Simulation summary

HSE06 ΔSCF run on SiO2-covered Si(110), Si atom (bonded to 3 Si at 2.35 to 2.42 Å; 2.1 Å from the defect's centre; 4.9 Å into the Si from the interface) at a Si vacancy (charge -2; 4.8 Å into the Si from the interface) in a stack (remark: atoms' shifts narrowly missed their lab check; one small model of the interface; the frozen core made Si's shifts 12% too large in test molecules) finished: defect-induced shift in the Si 2p binding energy of the same atom = -1.10 eV
r2SCAN ΔSCF run on diamond cubic Si (Fd-3m), Se on Si's site next to interstitial F, charge +1, atom: Si with 3 Si at 2.35 to 2.36 Å and 1 Se at 2.41 Å, 2.4 Å from the defect (remark: such values missed their lab check; one k-point can split like atoms by about 0.3 eV; the frozen core may make Si's shifts 10 to 20% too large) finished: Si 2p core-level shift (CLS) referenced to the ideal bulk crystal = 0.87 eV, initial-state Si 2p binding-energy shift with respect to the pristine crystal = 0.95 eV, final-state term of the Si 2p CLS (referenced to the defect-free bulk) = -0.08 eV